PBE0-D3(BJ)/SMD//B3LYP-D4 gives Si-Cl hydrolysis of Si(SiH3)3-Cl by H2O (halogen-etched Si cluster model, aqueous) (1 further explicit water, in pure water, direct path with no adduct) (remark: this method missed its lab check) a Gibbs free energy of association of the separated reactants into the reactant complex at 25 °C of 24.4 kJ mol⁻¹ and a free energy of the product complex with respect to the isolated reactants at 25 °C of 32.1 kJ mol⁻¹.
ωB97M-V/SMD//B3LYP-D4 predicts that the aqueous cleavage of the Si-N bond of Si(OPO(OH)2)(OH)2-NHSiH3 (a cluster model of nitride in phosphoric acid) by H2PO4⁻ (3 further explicit waters, etchant at 1 mol/L, associative path) (remark: this method missed its lab check) has a Gibbs free energy of association of the separated reactants into the reactant complex at 25 °C of -36.8 kJ mol⁻¹, a Gibbs energy of activation Δ‡G for TS1 measured from the isolated reactants (formation of the Si-O bond, 25 °C) of -2.3 kJ mol⁻¹, a ΔG(separated reactants → intermediate adduct) at 25 °C of -38.8 kJ mol⁻¹, a free energy of the second transition state (Si–N bond breaking) relative to the isolated reactants at 25 °C of -29.0 kJ mol⁻¹ and a free energy of the product complex with respect to the isolated reactants at 25 °C of -70.8 kJ mol⁻¹.
DLPNO-CCSD(T)/CBS//B3LYP-D4 plus ωB97M-V/SMD solvation gives Si-Si bond oxidation by H2O2 in water (silicon cluster model Si(OH)3-SiH2F) (3 further explicit waters, etchant at 1 mol/L, multistep oxidation) (remark: this method missed its lab check) a Gibbs free energy of association of the separated reactants into the reactant complex at 25 °C of 18.7 kJ mol⁻¹, a ΔG (separated reactants → intermediate, bond uncleaved, T = 25 °C) of 56.8 kJ mol⁻¹, a Gibbs energy of the second transition state relative to the separated reactants (2 Si-O bonds form, Si-Si breaks, O-O breaks and H transfer, 25 °C) of 74.8 kJ/mol and a free energy of the product complex with respect to the isolated reactants at 25 °C of -577.7 kJ mol⁻¹.
LC-ωPBE-D3(BJ)/SMD//B3LYP-D4 gives NH3-assisted hydrolysis of the Si–N bond in the SiCN cluster model Si(CH3)(OH)2-NHSiH3 in aqueous solution (3 further explicit waters, etchant at 1 mol/L, associative path) (remark: this method missed its lab check) a Gibbs free energy of association of the separated reactants into the reactant complex at 25 °C of 26.3 kJ mol⁻¹, a first transition-state free energy with respect to infinitely separated reactants (silicon–oxygen bond formation and hydrogen transfer, 25 °C) of 64.3 kJ mol⁻¹, a free energy of intermediate 1 (adduct) at 25 °C with respect to the separated reactants of 66.1 kJ mol⁻¹, a Gibbs free energy of the second transition state (H transfer) relative to the separated reactants at 25 °C of 77.5 kJ mol⁻¹, a ΔG(IM2) relative to isolated reactants (adduct, T = 25 °C) of 43.8 kJ mol⁻¹ and a free energy of the product complex with respect to the isolated reactants at 25 °C of -12.9 kJ mol⁻¹.
ωB97M-V/C-PCM//B3LYP-D4 predicts that the aqueous cleavage of the Si-H bond of SiH(CH3)2-H (a cluster model of hydrogen-rich SiC or SiCO) by water (3 further explicit waters, in pure water, direct path with no adduct) (remark: this method missed its lab check) has a Gibbs free energy of association of the separated reactants into the reactant complex at 25 °C of 28.6 kJ mol⁻¹, a ΔG(separated reactants → TS) at 25 °C for Si–H rupture accompanied by Si–O formation and 4 H transfers of 157.6 kJ mol⁻¹ and a free energy of the product complex with respect to the isolated reactants at 25 °C of -57.9 kJ mol⁻¹.
LC-ωPBE-D3(BJ)/SMD//B3LYP-D4 gives the aqueous cleavage of the Si-O bond of Si(CH2NH2)(OH)2-OSiH3 (a cluster model of a low-k film or a silane's monolayer) by HF (3 further explicit waters, etchant at 1 mol/L, associative path) (remark: this method missed its lab check) a Gibbs free energy of association of the separated reactants into the reactant complex at 25 °C of -35.9 kJ mol⁻¹, a Gibbs energy of activation Δ‡G for TS1 measured from the isolated reactants (formation of the Si-F bond, 25 °C) of -6.6 kJ mol⁻¹, a ΔG(separated reactants → intermediate adduct) at 25 °C of -24.1 kJ mol⁻¹, a free energy of the second transition state (Si–O bond breaking) relative to the isolated reactants at 25 °C of 18.2 kJ mol⁻¹ and a free energy of the product complex with respect to the isolated reactants at 25 °C of -9.3 kJ mol⁻¹.
LC-ωPBE-D3(BJ)/SMD//B3LYP-D4 predicts that aqueous-phase Ge–O bond breaking by the OH⁻ anion in germanium silicate modeled by the GeF3-OSi(OH)3 cluster (3 further explicit waters, etchant at 1 mol/L, associative path) (remark: this method missed its lab check) has a Gibbs free energy of association of the separated reactants into the reactant complex at 25 °C of -20.7 kJ mol⁻¹, a free energy of intermediate 1 (adduct) at 25 °C with respect to the separated reactants of -58.0 kJ mol⁻¹, a ΔG(IM2) relative to isolated reactants (adduct, T = 25 °C) of -129.1 kJ mol⁻¹, a ΔG‡ for Ge-O bond formation via TS3 measured from the separated reactants at 25 °C of -105.9 kJ mol⁻¹, a G(INT3, adduct) − G(separated reactants) at 25 °C of -119.7 kJ mol⁻¹ and a free energy of the adduct INT4 relative to the isolated reactants at 25 °C of -89.7 kJ mol⁻¹.
DLPNO-CCSD(T)/CBS//B3LYP-D4 plus ωB97M-V/SMD solvation gives nucleophilic cleavage of the Si–Br bond in Si(SiH3)3–Br (a cluster model for Si following a halogen etch) by the F⁻ anion in aqueous media (no further explicit waters, etchant at 1 mol/L, direct path with no adduct) (remark: this method missed its lab check; with so few waters the separated reactants lie too high, so the etchant seems too reactive) a Gibbs free energy of association of the separated reactants into the reactant complex at 25 °C of 17.2 kJ mol⁻¹ and a free energy of the product complex with respect to the isolated reactants at 25 °C of -115.9 kJ mol⁻¹.
ωB97M-V/C-PCM//B3LYP-D4 gives the aqueous cleavage of the In-O bond of [In(OH)3-OSi(OH)3]⁻ (a cluster model of a silicate of In) by HF with H3O⁺ (3 further explicit waters, etchant at 1 mol/L, its parts already together, a path on which the metal first binds the new group) (remark: this method missed its lab check; includes the metal's uptake of water; the metal may hold too few waters; forms with a further bridge, which can be much lower, were left out) a Gibbs free energy of association of the separated reactants into the reactant complex at 25 °C of -124.3 kJ mol⁻¹ and a Gibbs energy of activation Δ‡G for TS1 measured from the isolated reactants (formation of the In-F bond, 25 °C) of -97.6 kJ mol⁻¹.
ωB97M-V/SMD//B3LYP-D4 gives Si–O scission in Si(OH)3-OH(aq) by F⁻(aq) (1 further explicit water, etchant at 1 mol/L, associative path) (remark: this method missed its lab check; with so few waters the separated reactants lie too high, so the etchant seems too reactive) a Gibbs free energy of association of the separated reactants into the reactant complex at 25 °C of -14.0 kJ mol⁻¹, a Gibbs energy of activation Δ‡G for TS1 measured from the isolated reactants (formation of the Si-F bond, 25 °C) of 0.8 kJ mol⁻¹, a ΔG(separated reactants → intermediate adduct) at 25 °C of -12.3 kJ mol⁻¹, a free energy of the second transition state (Si–O bond breaking and hydrogen transfer) with respect to the isolated reactants at 25 °C of 43.2 kJ mol⁻¹ and a free energy of the product complex with respect to the isolated reactants at 25 °C of -3.4 kJ mol⁻¹.
PBE0-D3(BJ)/SMD//B3LYP-D4 gives the cleavage of the Si–N bond in the cluster model Si(SiH3)3–NHSiH3 of silicon-rich nitride by HF in water (3 further explicit waters, etchant at 1 mol/L, associative path) (remark: this method missed its lab check) a Gibbs free energy of association of the separated reactants into the reactant complex at 25 °C of 23.4 kJ mol⁻¹, a Gibbs energy of activation Δ‡G for TS1 measured from the isolated reactants (formation of the Si-F bond, 25 °C) of 62.8 kJ mol⁻¹, a ΔG(separated reactants → intermediate adduct) at 25 °C of 15.5 kJ mol⁻¹ and a free energy of the product complex with respect to the isolated reactants at 25 °C of 2.1 kJ mol⁻¹.
ωB97M-V/SMD//B3LYP-D4 predicts that the aqueous cleavage of the Si-O bond of Si((CH2)3NH2)(OH)2-OSiH3 (a cluster model of a low-k film or a silane's monolayer) by acid hydrolysis with H3O⁺ (3 further explicit waters, etchant at 1 mol/L, associative path) (remark: this method missed its lab check) has a Gibbs free energy of association of the separated reactants into the reactant complex at 25 °C of -31.3 kJ mol⁻¹, a free energy of intermediate 1 (adduct) at 25 °C with respect to the separated reactants of 18.8 kJ mol⁻¹, a ΔG(IM2) relative to isolated reactants (adduct, T = 25 °C) of 57.8 kJ mol⁻¹ and a free energy of the product complex with respect to the isolated reactants at 25 °C of -13.9 kJ mol⁻¹.
LC-ωPBE-D3(BJ)/SMD//B3LYP-D4 predicts that the Si(CH2NH2)(OH)2-OSiH3 cluster (modelling a low-k film or a silane monolayer) undergoing Si-O bond cleavage by HF2⁻ in water (3 further explicit waters, etchant at 1 mol/L, associative path) (remark: this method missed its lab check) has a Gibbs free energy of association of the separated reactants into the reactant complex at 25 °C of -16.2 kJ mol⁻¹, a Gibbs energy of activation Δ‡G for TS1 measured from the isolated reactants (formation of the Si-F bond, 25 °C) of 2.1 kJ mol⁻¹, a ΔG(separated reactants → intermediate adduct) at 25 °C of -20.1 kJ mol⁻¹, a free energy of the second transition state (Si–O bond breaking) relative to the isolated reactants at 25 °C of 29.9 kJ mol⁻¹ and a free energy of the product complex with respect to the isolated reactants at 25 °C of 3.6 kJ mol⁻¹.
ωB97M-V/C-PCM//B3LYP-D4 gives the aqueous oxidation of the Si-Si bond of SiH(OSiH3)(SiH3)-SiH3 (a cluster model of silicon's native oxide) by H2O2 with HF (3 further explicit waters, etchant at 1 mol/L, its parts already together, multistep oxidation) (remark: this method missed its lab check) a Gibbs free energy of association of the separated reactants into the reactant complex at 25 °C of 31.5 kJ mol⁻¹, a ΔG(separated reactants → intermediate adduct) at 25 °C of 84.9 kJ mol⁻¹, a relative Gibbs energy of TS2 at 25 °C (forming Si–O, breaking Si–Si and O–O, 2 H transfers, separated reactants = 0) of 116.4 kJ mol⁻¹ and a free energy of the product complex with respect to the isolated reactants at 25 °C of -503.5 kJ mol⁻¹.
ωB97M-V/C-PCM//B3LYP-D4 gives GeH(SiH3)2-H + H2O2 + HF in water, oxidation at the Ge-H bond (cluster model of SiGe) (3 further explicit waters, etchant at 1 mol/L, its parts already together, one-step oxidation) (remark: this method missed its lab check) a Gibbs free energy of association of the separated reactants into the reactant complex at 25 °C of 37.0 kJ mol⁻¹ and a free energy of the product complex with respect to the isolated reactants at 25 °C of -334.0 kJ mol⁻¹.
ωB97M-V/SMD//B3LYP-D4 gives the aqueous cleavage of the Si-O bond of Si(C2H5)(CH3)2-OSiH3 (a cluster model of a silylated oxide or low-k film) by F⁻ (3 further explicit waters, etchant at 1 mol/L, associative path) (remark: this method missed its lab check) a Gibbs free energy of association of the separated reactants into the reactant complex at 25 °C of 37.8 kJ mol⁻¹, a Gibbs energy of activation Δ‡G for TS1 measured from the isolated reactants (formation of the Si-F bond, 25 °C) of 88.9 kJ mol⁻¹, a ΔG(separated reactants → intermediate adduct) at 25 °C of 76.6 kJ mol⁻¹, a free energy of the second transition state (Si–O bond breaking) relative to the isolated reactants at 25 °C of 82.8 kJ mol⁻¹ and a free energy of the product complex with respect to the isolated reactants at 25 °C of 54.4 kJ mol⁻¹.
PBE0-D3(BJ)/SMD//B3LYP-D4 gives the aqueous cleavage of the Si-Si bond of SiH(OSiH3)2-SiH3 (a cluster model of silicon's native oxide) by water (helped by NH3) (3 further explicit waters, etchant at 1 mol/L, associative path) (remark: this method missed its lab check) a Gibbs free energy of association of the separated reactants into the reactant complex at 25 °C of 32.1 kJ mol⁻¹, a first transition-state free energy with respect to infinitely separated reactants (silicon–oxygen bond formation and hydrogen transfer, 25 °C) of 50.3 kJ mol⁻¹, a free energy of intermediate 1 (adduct) at 25 °C with respect to the separated reactants of 29.1 kJ mol⁻¹, a G(TS2) − G(separated reactants) for the Si–Si bond-breaking step at 25 °C of 50.4 kJ mol⁻¹, a free energy of intermediate 2, with the bond cleaved and a new group on the centre, relative to the isolated reactants at 25 °C of 19.1 kJ mol⁻¹ and a free energy of the product complex with respect to the isolated reactants at 25 °C of -86.6 kJ mol⁻¹.
ωB97M-V/SMD//B3LYP-D4 gives the aqueous cleavage of the Si-Ge bond of SiF3-Ge(GeH3)3 (a cluster model of SiGe) by HF2⁻ (3 further explicit waters, etchant at 1 mol/L, associative path) (remark: this method missed its lab check) a Gibbs free energy of association of the separated reactants into the reactant complex at 25 °C of 22.6 kJ mol⁻¹, a free energy of intermediate 1 (adduct) at 25 °C with respect to the separated reactants of -9.1 kJ mol⁻¹, a ΔG‡ of TS2 (Si–F bond making with H transfer, 25 °C) measured from the separated reactants of 6.9 kJ mol⁻¹, a ΔG(IM2) relative to isolated reactants (adduct, T = 25 °C) of -14.3 kJ mol⁻¹, a Gibbs free energy change ΔG from the free reactants to the 3rd intermediate (bond broken, central atom bearing a new group) at 25 °C of -13.8 kJ mol⁻¹ and a free energy of the product complex with respect to the isolated reactants at 25 °C of -124.7 kJ mol⁻¹.
ωB97M-V/SMD//B3LYP-D4 predicts that Si–N bond scission by aqueous HF/HCl in the SiN_x model cluster Si(NH2)F2-N(SiH3)2 (3 further explicit waters, etchant at 1 mol/L, its parts already together, associative path) (remark: this method missed its lab check) has a Gibbs free energy of association of the separated reactants into the reactant complex at 25 °C of 13.3 kJ mol⁻¹, a free energy of intermediate 1 (adduct) at 25 °C with respect to the separated reactants of -39.0 kJ mol⁻¹, a ΔG‡ of TS2 (Si–O bond making with H transfer, 25 °C) measured from the separated reactants of -34.6 kJ mol⁻¹, a ΔG(IM2) relative to isolated reactants (adduct, T = 25 °C) of -40.9 kJ mol⁻¹, a G(INT3, adduct) − G(separated reactants) at 25 °C of -93.1 kJ mol⁻¹ and a TS4 Gibbs energy ΔG referenced to the separate reactants at 25 °C (transfer of hydrogen) of -72.0 kJ mol⁻¹.
PBE0-D3(BJ)/SMD//B3LYP-D4 predicts that the aqueous cleavage of the Si-H bond of SiH2(SiH3)-H (a cluster model of silicon) by water (helped by NH3) (3 further explicit waters, etchant at 1 mol/L, associative path) (remark: this method missed its lab check) has a Gibbs free energy of association of the separated reactants into the reactant complex at 25 °C of 28.6 kJ mol⁻¹, a first transition-state free energy with respect to infinitely separated reactants (silicon–oxygen bond formation and hydrogen transfer, 25 °C) of 72.2 kJ mol⁻¹, a ΔG(separated reactants → intermediate adduct) at 25 °C of 67.5 kJ mol⁻¹, a Gibbs energy of the second transition state relative to the separated reactants (Si-N forms, Si-H breaks and H transfer, 25 °C) of 80.2 kJ/mol and a free energy of the product complex with respect to the isolated reactants at 25 °C of -27.4 kJ mol⁻¹.
LC-ωPBE-D3(BJ)/SMD//B3LYP-D4 gives H3PO4-mediated hydrolysis of the Si-O bond in the Si(CH2NH2)(OH)2-OSiH3 cluster (low-k film or silane monolayer model) in aqueous solution (3 further explicit waters, etchant at 1 mol/L, associative path) (remark: this method missed its lab check) a Gibbs free energy of association of the separated reactants into the reactant complex at 25 °C of -33.9 kJ mol⁻¹, a Gibbs energy of activation Δ‡G for TS1 measured from the isolated reactants (formation of the Si-O bond, 25 °C) of 4.2 kJ mol⁻¹, a free energy of intermediate 1 (adduct) at 25 °C with respect to the separated reactants of 1.1 kJ mol⁻¹, a Gibbs free energy of the second transition state (H transfer) relative to the separated reactants at 25 °C of 13.1 kJ mol⁻¹, a ΔG(IM2) relative to isolated reactants (adduct, T = 25 °C) of 10.9 kJ mol⁻¹ and a G_rel of the 3rd TS (Si–O bond scission with H transfer, T = 25 °C, zero at isolated reactants) of 14.1 kJ mol⁻¹.
PBE0-D3(BJ)/SMD//B3LYP-D4 predicts that hydrolysis of the Si–O bond in SiF3-OHf(OH)3 (hafnium silicate cluster model) by water in aqueous solution (3 further explicit waters, in pure water, associative path) (remark: this method missed its lab check; includes the metal's uptake of water; the metal may hold too few waters; forms with a further bridge, which can be much lower, were left out) has a Gibbs free energy of association of the separated reactants into the reactant complex at 25 °C of -36.2 kJ mol⁻¹, a first transition-state free energy with respect to infinitely separated reactants (silicon–oxygen bond formation and hydrogen transfer, 25 °C) of -6.1 kJ mol⁻¹, a free energy of intermediate 1 (adduct) at 25 °C with respect to the separated reactants of -39.3 kJ mol⁻¹, a Gibbs energy ΔG at 25 °C of transition state 2 (2 hydrogen transfers) referenced to infinitely separated reactants of -1.1 kJ mol⁻¹, a ΔG(IM2) relative to isolated reactants (adduct, T = 25 °C) of -19.3 kJ mol⁻¹ and a ΔG‡ for Si-O bond formation via TS3 measured from the separated reactants at 25 °C of 2.3 kJ mol⁻¹.
ωB97M-V/C-PCM//B3LYP-D4 gives the aqueous cleavage of the Si-O bond of Si(OSiH3)2(O⁻)-OSiH3 (a cluster model of SiO2 in an alkali) by F⁻ (3 further explicit waters, etchant at 1 mol/L, associative path) (remark: this method missed its lab check; continuum solvation is poor at so high a charge) a Gibbs free energy of association of the separated reactants into the reactant complex at 25 °C of 20.4 kJ mol⁻¹, a Gibbs energy of activation Δ‡G for TS1 measured from the isolated reactants (formation of the Si-F bond, 25 °C) of 60.8 kJ mol⁻¹, a ΔG(separated reactants → intermediate adduct) at 25 °C of 41.2 kJ mol⁻¹ and a free energy of the product complex with respect to the isolated reactants at 25 °C of 38.4 kJ mol⁻¹.
PBE0-D3(BJ)/SMD//B3LYP-D4 gives cleavage of the SiF2-Si back bond (the Si-Si bond) by water with NH3 as helper on an edge of a ten-atom Si cluster capped with H, representing a Si(100) face, in aqueous solution (3 further explicit waters, etchant at 1 mol/L, associative path) (remark: this method missed its lab check) a Gibbs free energy of association of the separated reactants into the reactant complex at 25 °C of 38.0 kJ mol⁻¹, a Gibbs energy of activation Δ‡G for TS1 measured from the isolated reactants (formation of the Si-O bond, 25 °C) of 37.6 kJ mol⁻¹, a free energy of intermediate 1 (adduct) at 25 °C with respect to the separated reactants of 20.4 kJ mol⁻¹, a Gibbs free energy of the second transition state (H transfer) relative to the separated reactants at 25 °C of 19.0 kJ mol⁻¹, a ΔG(IM2) relative to isolated reactants (adduct, T = 25 °C) of -16.4 kJ mol⁻¹ and a Gibbs free energy of TS3 relative to separated reactants (Si–Si cleavage, 25 °C) of 12.1 kJ mol⁻¹.